Calculated properties

Within r2SCAN+rVV10, a Co monomer on Ag(100) (remark: this method missed its lab check on metal adatoms) is found to have an E_ads (vs. isolated atom, negative = bound) of -2.898 eV.
a Ge monomer on Ru(10-10) was studied in PBEsol (remark: not checked against measurements), where its E_ads (vs. isolated atom, negative = bound) equals -5.973 eV.
an individual In atom on an uncovered RuAl(110) substrate was studied in r2SCAN+rVV10 (remark: this method missed its lab check on metal adatoms; the program warned about an electronic state; the slab's magnetism may be an artefact), where its E_ads (vs. isolated atom, negative = bound) equals -3.522 eV.
a lone palladium adatom on monolayer MoSe2 was studied in rev-vdW-DF2 (remark: the same calculation in r2SCAN+rVV10 missed its lab check on metal adatoms), where its E_ads (vs. isolated atom, negative = bound) equals -2.169 eV.